First-principles data

Compound  Symmetry  System  Functional  Remark  Result
Ta substituting for Si at the Σ5 (310)[001] symmetric tilt grain boundary in fluorite CoSi2  -  one solute atom per 0.89 nm²  DFT-r2SCAN  not checked against measurements; the fracture surfaces are metastable; the host has moments that may be an artifact  Rice-Wang ΔW<sub>sep</sub> per solute, most favorable free-surface site on either side of the fracture (< 0 embrittling) -0.29 eV; Δ(2γ_int), solute at its most stable site on either fracture surface -0.05 J m-2; FS segregation energy of the solute from a substitutional site in bulk CoSi<sub>2</sub>, minimum-energy site on either fracture surface (negative = bound) -1.59 eV
the reaction AlH(CH3)2Cl* → AlH(CH3)Cl* + CH3* on Al/Cu-terminated η2-CuAl(001) (axes b < c < a)  -  -  rev-vdW-DF2  this method puts whole depositions too far uphill  ΔE<sub>rxn</sub> (species adsorbed separately) -0.38 eV
zinc-blende ZnS  No. 216  Pt<sub>Zn</sub> center, under the most favourable growth conditions for the dopant, Δμ_Pt = -0.2 eV and Δμ_Zn = -1.07 eV relative to the elemental phases  r2SCAN with HSE06 band edges  the defect may not keep this charge in a larger cell; an unsure finite-size correction; not checked against measurements  energy of formation for net charge +3 with the electron chemical potential at the VBM 2.13 eV
Ru substituting for Sc at the coincidence interface of Al3Sc(111) with Ru(0001)  -  one impurity atom per 0.87 nm², near-coincidence match of 3:13 surface cells, in-plane rotation 16.1°, misfit accommodated by straining the ruthenium 2.7% and 2.7%  RPBE  the same calculation in r2SCAN missed its lab check; an idealized interface, with no sites tried inside the Ru; the conductor would break within itself first  solute-induced change in the work of separation per solute atom in the Rice-Wang model, solute on the Al<sub>3</sub>Sc side after fracture (negative = embrittling) 0.18 eV
Si2N2O  Cmc21  C on N's site next to N on O's site, charge +1, spin 1/2, about C1 symmetry, nucleus: Si with 1 O at 1.62 Å and 3 N at 1.72 to 1.76 Å, 5.57 Å from the atom with the most spin  r2SCAN on HSE06 geometries  the isotropic part lacks core polarization  isotropic ²⁹Si hyperfine parameter A<sub>iso</sub> -8.81 MHz; silicon-29 dipolar hyperfine coupling constant (A∥ − A<sub>iso</sub>)/2 -0.98 MHz
m-HfO<sub>2</sub>  -  Li<sub>i</sub>–La<sub>Hf</sub> complex, ground-state structure at each charge state q  DD-r2SCAN  not checked against measurements  relaxation volume in charge state 0 18.8 Å^3; slope of the defect formation energy versus biaxial strain in the (001) plane (tensile positive) for charge state 0 -294 meV/%; formation energy change per unit tensile strain under [100] uniaxial stress, defect charge 0 -130 meV/%
WC  P-6m2  WC-type structure, in tension along [0001], other stresses relaxed  DFT-r2SCAN  -  true stress at 1% elongation 9.15 GPa; true stress at 2.5% elongation 22.1 GPa; true stress at 5% elongation 41.4 GPa; true stress at 7.5% elongation 57.8 GPa; true stress at 10% elongation 71.8 GPa; true stress at 12.5% elongation 83.7 GPa
dititanium nitride  P42/mnm, no. 136  potassium substituting for titanium  optB86b-vdW on r2SCAN geometries  not checked against measurements  K impurity formation energy, referenced to bulk K and bulk Ti 6.55 eV
h-BN  P63/mmc  Al on B's site next to N on B's site, at the measured lattice, charge +1, spin 1/2, about C1 symmetry, nucleus: N with 1 N at 1.34 Å, 1 B at 1.46 Å and 1 Al at 1.80 Å, 1.34 Å from the atom with the most spin  DFT-HSE06  -  net p-electron spin within the atom's projector augmented-wave sphere 0.083 electrons
rhombohedral LaAlO3  R-3c  Sn on Al's site, charge -1, atom: O with 1 Al at 1.80 Å, 1 Sn at 2.18 Å and 3 La at 2.28 to 3.23 Å, 2.2 Å from the defect  HSE06 ΔSCF on r2SCAN geometries  such values missed their lab check  binding-energy shift of the O 1s photoemission peak from its position in the defect-free material -1.14 eV
dimerized Ge(100)-(2×1) slab with one Ge–OH and one Ge–H bond per dimer (all Ge–OH on the same side of the row)  -  band of the rock of CH3 bonded to N (mixed with the antisymmetric N-C stretch of CH3 bonded to N; the 3rd highest in wavenumber of 3 such; 6 modes per cell) at the reacting site after the step O-H* + Hf(NMe2)4 → O-Hf(NMe2)3* + HNMe2, lateral cell size 1.3 nm²  r2SCAN+rVV10  not checked against measurements; the product may have lower forms  absolute IR intensity A per cell (E-field perpendicular to the surface) 8.8 km/mol
reaction Ni(CH2CHCH2)(Cp)* → Ni(CH2CHCH2)* + (Cp)* on Si-terminated NiSi2(111) precovered with 5.2 I per nm²  -  simulation cell of 1.15 nm² in the surface plane  harmonic transition-state theory on RPBE//rev-vdW-DF2  DFT didn't follow the whole path; may be too fast, as any rise to the separated fragments isn't counted; the reactant is unbound in this method, so this means little  base-10 logarithm of the forward reaction rate constant in s⁻¹ at 200 °C -4.6; base-10 logarithm of the forward reaction rate constant in s⁻¹ at 300 °C -1.5; base-10 logarithm of the forward reaction rate constant in s⁻¹ at 400 °C 0.6